Simulation summary

According to HSE06, monoclinic KVS2O8 (C2/m, no. 12) (remark: doubtful) has a calculated largest gap near E_F of 2.824 eV.
According to r2SCAN+rVV10, cadmium substituting for bismuth in a sheet of Bi2Sb2S3Te3 (1 in 4) (remark: doubtful: it includes the strain energy of another functional's geometry) has a substitution energy E_sub of -0.03 eV.
At the MS-B86bl level, tetragonal Ba8Ca (101) (I4/mmm, no. 139) (11.2 Å film) shows an average DOS within approximately ±0.2 eV of the Fermi level of 1.877 states/eV per atom.
At the r2SCAN+rVV10 level, neutral interstitial hydrogen in monoclinic HgCoC4N4S4 (C2, no. 5) (28-atom cell) (remark: doubtful: it relaxed to a cell whose proportions differ from the given one's by over 8%) shows a calculated largest gap near E_F of 1.147 eV and a calculated HOMO-LUMO gap of 1.147 eV.
At the PBEsol level, Er substituting for Sn in Si2GeSn (P-4m2) (1 in 8) (remark: doubtful) shows a M_tot per cell of 2.889 Bohr magnetons and a max. atomic spin moment m_s of 2.599 Bohr magnetons.
According to PET-MAD-S 1.6 (machine-learned potential), monoclinic In6NSb3As2 (Cm, no. 8) has a bulk modulus of 53 GPa.
At the PBEsol level, monoclinic Mn2Pd4MgBi (C2/m, no. 12) shows a total magnetic moment per atom of 1.09 μ_B/atom.
According to MACE-MPA-0 (machine-learned potential), iron substituting for manganese (next to 6 Al and 6 Mn) in gamma2-Mn5Al8 (1 in 10) has a substitution energy E_sub of 0.05 eV.
At the DSH level, a neutral missing indium atom (site 1 of 2) in rhombohedral NaIn2BiI6 (R3, no. 146) (30-atom cell) (remark: doubtful) shows a calculated largest gap near E_F of 1.495 eV.
At the HSE06 level, trigonal Cd6SSe5 (10-10) (P31m, no. 157) (6.4 Å film) shows an E_vac − E_VBM of 6.43 eV.
According to PBEsol, tetragonal CoNi2Sb (P4/mmm, no. 123) has an average DOS within approximately ±0.4 eV of the Fermi level of 0.898 states/eV per atom, a Hill shear modulus of 94.64 GPa, an E_Hill of 245.9 GPa, an elastic tensor component C11 of 312.6 GPa, an elastic tensor component C12 of 154.1 GPa and an elastic tensor component C13 of 148.0 GPa.
At the r2SCAN level, a slab cut parallel to the (110) plane of Nb8Mo (about 14 Å thick, with Ta for the outermost Nb) shows an average DOS within approximately ±0.2 eV of the Fermi level of 1.283 states/eV per atom.
At the vdW-DF3-opt2 level, cubic VMo (110) (Pm-3m, no. 221) (12.9 Å film) shows a work function φ of 4.88 eV.
At the PBEsol level, trigonal PdNi3In6 (P3m1, no. 156) shows an average DOS within approximately ±0.2 eV of the Fermi level of 0.332 states/eV per atom.
At the r2SCAN level, monoclinic BaHfAsPO8 (Cm, no. 8) (remark: doubtful) shows a m_e* of 1.60 m0.
At the HSE06 level, the (10-10) surface of MgAgCl3 (P-31m) (11.4 Å film) shows a calculated E_g^dir of 4.511 eV.
At the PET-OMat-S+D3(BJ) (machine-learned potential) level, mercury substituting for antimony in orthorhombic La2CuSbS5 (Ima2, no. 46) (1 in 4) shows a substitution energy E_sub of 1.50 eV.
At the r2SCAN level, orthorhombic Co7Cu2Ag (Amm2, no. 38) shows an atomic volume of 11.6 Å³/atom.
At the AM05 level, monoclinic Zr4Ta2Si3C2 (C2, no. 5) (remark: doubtful: it includes the strain energy of another functional's geometry) shows a formation enthalpy of -0.41 eV atom⁻¹.
At the HSE06 level, monoclinic Mg8Si3GeO16 (Pm, no. 6) shows a calculated E_gap of 6.28 eV.
According to r2SCAN, RuCuGa2 (P4/mmm) has an atomic volume of 13.4 Å³/atom.
According to HSE06, a slab cut parallel to the (001) plane of TiGa2 (about 12 Å thick, with Al for the outermost Ga) has a calculated E_gap of 0.00 eV.
At the r2SCAN+SOC level, molybdenum substituting for vanadium in L12 VRh3 (1 in 8) shows an average DOS within approximately ±0.4 eV of the Fermi level of 0.687 states/eV per atom.
According to HSE06, rhombohedral Pt2NiGe4 (R-3m, no. 166) has an average DOS within approximately ±0.4 eV of the Fermi level of 0.281 states/eV per atom.